crystal, space group, theory, result
intermetallic LaNiPd2Ga4, "R-3m, #166", DFT (r2SCAN), average Bader volume per La atom 23.6 Å³; average Bader volume per Ni atom 12.7 Å³; average Bader volume per Pd atom 20.0 Å³; average Bader volume per Ga atom 15.7 Å³
Pd6CuAs (palladium copper arsenide), "I4/mmm, #139", DFT (r2SCAN), average Bader volume per Pd atom 15.3 Å³; average Bader volume per Cu atom 10.3 Å³; average Bader volume per As atom 13.8 Å³
Ba2Zn2SnSi, P-6m2, DFT (r2SCAN), average Bader volume per Ba atom 29.3 Å³; average Bader volume per Zn atom 22.9 Å³; average Bader volume per Sn atom 38.2 Å³; average Bader volume per Si atom 33.8 Å³
C6H4F2, "P21/c, #14", r2SCAN+rVV10, average Bader volume per C atom 10.3 Å³; average Bader volume per H atom 6.1 Å³; average Bader volume per F atom 15.8 Å³
CaB2TeO6, "R-3, #148", DFT (r2SCAN), average Bader volume per Ca atom 11.9 Å³; average Bader volume per B atom 1.6 Å³; average Bader volume per Te atom 13.7 Å³; average Bader volume per O atom 14.8 Å³
AuRhS2, R-3m, DFT (r2SCAN), average Bader volume per Au atom 25.9 Å³; average Bader volume per Rh atom 13.9 Å³; average Bader volume per S atom 18.1 Å³
TbAl3(BO3)4, "R32, #155", DFT (r2SCAN), average Bader volume per Tb atom 13.6 Å³; average Bader volume per Al atom 3.2 Å³; average Bader volume per B atom 1.4 Å³; average Bader volume per O atom 12.6 Å³
Ba3CaP2N6, P-3m1, DFT (r2SCAN), average Bader volume per Ba atom 26.4 Å³; average Bader volume per Ca atom 11.9 Å³; average Bader volume per P atom 7.1 Å³; average Bader volume per N atom 19.5 Å³
HfZr3S6, C2/m, DFT (r2SCAN), average Bader volume per Hf atom 12.7 Å³; average Bader volume per Zr atom 13.2 Å³; average Bader volume per S atom 25.1 Å³
Pt3In2Sn2, C2/m, DFT (r2SCAN), average Bader volume per Pt atom 22.0 Å³; average Bader volume per In atom 18.7 Å³; average Bader volume per Sn atom 20.9 Å³
Sc2IrAgC (scandium iridium silver carbide), "P4/mmm, #123", DFT (r2SCAN), average Bader volume per Sc atom 10.8 Å³; average Bader volume per Ir atom 23.3 Å³; average Bader volume per Ag atom 25.5 Å³; average Bader volume per C atom 11.3 Å³
intermetallic Sr2Pd4InBi3, "P-4m2, #115", r2SCAN+rVV10, average Bader volume per Sr atom 20.3 Å³; average Bader volume per Pd atom 23.9 Å³; average Bader volume per In atom 23.3 Å³; average Bader volume per Bi atom 28.4 Å³
Zn3(PO4)2, "P21/c, #14", DFT (r2SCAN), average Bader volume per Zn atom 9.7 Å³; average Bader volume per P atom 2.7 Å³; average Bader volume per O atom 13.8 Å³
SrCaPdSi3 (strontium calcium palladium silicide), "Fmmm, #69", DFT (r2SCAN), average Bader volume per Sr atom 18.5 Å³; average Bader volume per Ca atom 14.5 Å³; average Bader volume per Pd atom 26.3 Å³; average Bader volume per Si atom 24.2 Å³
intermetallic V2MnPd6, "C2/m, #12", DFT (r2SCAN), average Bader volume per V atom 10.5 Å³; average Bader volume per Mn atom 11.5 Å³; average Bader volume per Pd atom 16.6 Å³
CuSe6Br2, P-1, r2SCAN+rVV10, average Bader volume per Cu atom 12.8 Å³; average Bader volume per Se atom 26.0 Å³; average Bader volume per Br atom 31.9 Å³
intermetallic SrAuZn2Ga, "Imm2, #44", DFT (r2SCAN), average Bader volume per Sr atom 19.1 Å³; average Bader volume per Au atom 26.8 Å³; average Bader volume per Zn atom 18.8 Å³; average Bader volume per Ga atom 20.5 Å³
intermetallic Zr5Zn4, "P63/mcm, #193", DFT (r2SCAN), average Bader volume per Zr atom 17.5 Å³; average Bader volume per Zn atom 21.2 Å³
Na2Ca2Ta3O10 (sodium calcium tantalum oxide), "I4/mmm, #139", DFT (r2SCAN), average Bader volume per Na atom 9.5 Å³; average Bader volume per Ca atom 12.5 Å³; average Bader volume per Ta atom 9.2 Å³; average Bader volume per O atom 15.0 Å³
Ca3Y2ScSe6 (calcium yttrium scandium selenide), "C2/m, #12", DFT (r2SCAN), average Bader volume per Ca atom 13.7 Å³; average Bader volume per Y atom 16.0 Å³; average Bader volume per Sc atom 12.4 Å³; average Bader volume per Se atom 34.1 Å³
CaGa2O4 (calcium gallium oxide), "Pna21, #33", DFT (r2SCAN), average Bader volume per Ca atom 12.3 Å³; average Bader volume per Ga atom 8.7 Å³; average Bader volume per O atom 15.3 Å³
intermetallic AuZn2Sn4, "R-3m, #166", DFT (r2SCAN), average Bader volume per Au atom 24.6 Å³; average Bader volume per Zn atom 16.4 Å³; average Bader volume per Sn atom 26.7 Å³
BiGeTeO6, "P-31c, #163", DFT (r2SCAN), average Bader volume per Bi atom 18.3 Å³; average Bader volume per Ge atom 6.2 Å³; average Bader volume per Te atom 11.5 Å³; average Bader volume per O atom 13.8 Å³
Sr2ZrPd3As4 (strontium zirconium palladium arsenide), "P-4m2, #115", DFT (r2SCAN), average Bader volume per Sr atom 18.7 Å³; average Bader volume per Zr atom 16.2 Å³; average Bader volume per Pd atom 21.2 Å³; average Bader volume per As atom 23.3 Å³